a-HfO2 surface covered with fluorine at 6.7 atoms/nm², HfCl4 adsorbed on a full inhibitor layer of aniline (bound by aniline → aniline*; 3.3 per nm²), simulation cell cross-section 1.19 nm² by ωB97M-V//r²SCAN+rVV10 (remark: not checked against measurements; one patch of a glass that a learned potential made; the slab has a lower form) -> molecular E_ads, negative for exothermic adsorption -0.63 eV
clean TiN(100), reaction [C2H5O]* + Mo(CO)6 → [C2H5O]Mo(CO)5* + CO at a full inhibitor layer of ethanol (bound by EtOH → C2H5O* + ½ H2; 6.7 per nm²), simulation cell cross-section 1.78 nm² by r²SCAN+rVV10 (remark: not checked against measurements; from a constrained structure, not a true saddle; its electronic state is in doubt) -> ΔE‡ (from the adsorbed state) 4.12 eV
1 ML H(fcc)/Ru(0001), reaction Ru(tmm)(CO)3 → C7H5O3Ru* + H* (by C-H scission; Ru(tmm)(CO)3 = tricarbonyl(trimethylenemethane)ruthenium), simulation cell cross-section 1.01 nm² by RPBE//r²SCAN+rVV10 (remark: not checked against measurements) -> E(adsorbed products) − E(separated reactants) 2.64 eV
non-crystalline SiO2 with 4.1 surface OH groups per square nanometer, reaction O-H* + GaMe3 → O-GaMe2* + CH4 (GaMe3 = trimethylgallium) at a full inhibitor layer of (dimethylamino)trimethylsilane (bound by SiMe3(NMe2) + H* → SiC3H9* + C2H7N; 2.8 per nm²), less one molecule per cell,, A = 1.45 nm², P = 10 Pa by transition-state theory on rev-vdW-DF2//r²SCAN+rVV10 (remark: not checked against measurements; one patch of a glass that a learned potential made; the slab has a lower form; with estimated vibrations) -> kB T² d ln k/dT for the reaction from the adsorbed state at 250 °C 0.87 eV, log10(k/s⁻¹) from the adsorbed state at 250 °C 4.8, lg(k_rev/s⁻¹), T = 250 °C -7.6, EA (Arrhenius) for volatile product desorption at 250 °C 0.07 eV, log10 of the rate coefficient for desorption of the gaseous product in s⁻¹ at 250 °C 12.6, log10 of the reactive uptake coefficient at 250 °C -10.0